Simulation summary

According to r2SCAN with spin–orbit coupling, CaSeO3·6H2O (R3) has a magnitude of the valence-band spin splitting of 1 meV, a conduction-band spin splitting of 39 meV and a conduction band spin splitting parameter αc of 0.14 eV Å.